* amorphous GeSe network, reaction Ge-Se + H2 → Ge-H + H-Se of one molecule with one Ge-Se bond, one bond selected for low E_product, r = 2.4 Å, θ(Ge–Se–Ge) = 94°, nearest neighbors of attacked Ge: 4 Se, of leaving Se: 2 Ge: transition-state theory on r2SCAN+rVV10 (remark: not checked against measurements; a learned potential made the glass; no tunnelling or back reaction) log10 of the prefactor in s⁻¹ (including the zero-point term, 900 °C) 11.8
* gallium(III) nitride, Cd-S pair (Cd_Ga–S_N), charge +1, spin 1/2, about C1 symmetry, nucleus: Ga with 4 N at 1.94 Å, 1.94 Å from the atom with the most spin: DD-PBE0 on HSE06 geometries (remark: the isotropic part lacks core polarization) isotropic ⁶⁹Ga hyperfine coupling a -84.3 MHz, axial ⁶⁹Ga hyperfine coupling b (A∥ = a + 2b) 1.83 MHz
* short-circuited Ir(111)/wurtzite Al0.67Sc0.33N(0001)/Ir(111) capacitor, 8 cation planes thick, ordered alloy with zigzag chains of the rarer cation, fcc Ir strained to fit the film, abrupt single-domain model, polarized from bottom to top, with one N vacancy in the outermost layer at the top interface, one per 55 Å², neutral cell, planes counted from the interface that the polarization points away from: r2SCAN+rVV10 (remark: not checked against measurements) defect-induced band shift relative to the Fermi level in cation plane 7 -0.43 eV, defect-induced band shift relative to the Fermi level in cation plane 8 -0.43 eV
* H-containing O vacancy near the interface of Al2O3 on an As-terminated In0.5Ga0.5As(001) surface, 1.8 Å deep in a-Al2O3 from interface 1 (top As-terminated (001) surface of In0.5Ga0.5As): TASK (remark: one site in one model; shallow levels aren't counted) stable charge with the Fermi level at the VBM of In0.5Ga0.5As 1 e, stable charge with the Fermi level at the CBM of In0.5Ga0.5As -1 e
* initially bare Rh(111), after adsorbing 4.0 N per nm², reaction 1/2 N2(g) → N(surface), 0.75 nm² cell: RPBE//r2SCAN+rVV10 (remark: r2SCAN+rVV10 missed its lab check; its electronic state is in doubt; r2SCAN+rVV10's magnetism here may be an artefact) mean reaction energy (from zero up to this coverage) 0.06 eV, mean reaction energy (from 1.3 per nm² up to this coverage) 0.10 eV
* amorphous oxide of In and Ga in the atomic ratio 2:1, Ga atom (neighbours O at 1.81, 1.87, 1.88 and 1.94 Å; nearest metal Ga at 2.89 Å; 2.6 Å from the defect) at an O vacancy (charge +2; the missing O was bonded to 2 In and 1 Ga; nearest metals Ga at 2.6 Å, In at 2.6 Å, In at 2.8 Å, In at 3.2 Å and In at 3.4 Å): r2SCAN meta-GGA (remark: not checked against measurements; a learned potential made the glass; includes a lasting rearrangement of the glass; without the cell's charged background, about 0.2 eV higher per unit of positive charge; with the core hole its sign may differ) initial-state Ga 1s binding-energy shift (relative to its element's mean in the defect-free film) 0.40 eV, initial-state Ga 1s binding-energy shift (relative to the same atom without the defect) 0.43 eV
* diffusion of subsurface F toward the Si/Ti-terminated Ti5Si3(0001) surface, absorbed F (up to 2.15 Å deep) to adsorbed, each in its lowest-energy site, 2.1 atoms/nm²: r2SCAN+rVV10 on rescaled rev-vdW-DF2 geometries (remark: not checked against measurements; the slab may have a lower magnetic state; not fully relaxed) overall barrier (without zero-point energy) 0.56 eV
* near-interface W vacancy in the amorphous HfO2/monolayer WSe2 stack, 3.2 Å into the monolayer WSe2 from interface 2, at a site bonded to 6 Se, Fermi level at the VBM of monolayer WSe2, against bcc W: HISS (remark: one site in one model; a broken-symmetry spin state; a hybrid's energy for a metal is a doubtful reference; not checked against measurements) formation energy (charge -2) 6.78 eV
* beryllium and germanium co-doped AlN, rocksalt phase, at 4.17% and 4.17% of the cation sites, respectively, fully relaxed Al44Be2Ge2N48 supercell, one special quasi-random structure: r2SCAN+rVV10 effective coordination number of Al 6.0, mean bond length of Al 2.016 Å, effective coordination number of Ge 5.9, mean bond length of Ge 1.999 Å, effective coordination number of Be 3.4, mean bond length of Be 1.815 Å
* amorphous indium gallium zinc oxide with an atomic ratio of In:Ga:Zn = 3:2:1, O atom (bonded to 2 In and 1 Ga; 3.05 Å from the defect) at an O vacancy (charge 0; the missing O was bonded to 3 In and 1 Ga; nearest metals In at 1.9 Å, In at 2.1 Å, In at 2.4 Å, Ga at 2.4 Å and Ga at 3.7 Å): HSE06 on r2SCAN geometries (remark: such values missed their lab check; a learned potential made the glass; it may ionize in a larger cell) quadrupole coupling C_Q of ¹⁷O 5.33 MHz
* zinc-blende InP (F-43m), C on P's site next to P on In's site, charge 0, spin 1/2, about Cs symmetry, nucleus: In with 1 C at 2.32 Å and 3 P at 2.58 to 2.61 Å, 5.98 Å from the atom with the most spin: HSE06 hybrid DFT net spin on the atom (in its Voronoi cell) 0.025 electrons, net s spin on the atom (in its PAW sphere) 0.012 electrons, net p spin on the atom (in its PAW sphere) 0.012 electrons, net d spin on the atom (in its PAW sphere) 0.002 electrons
* interstitial H in amorphous InGaZnO4 (cooled at 3 K/ps), 168-atom sample no. 8: r2SCAN + transition-state theory (remark: a learned potential made the glass; not checked against measurements) ratio of the proton's diffusivity to the deuteron's (at 100 °C) 1.0, ratio of the proton's diffusivity to the deuteron's (at 200 °C) 1.0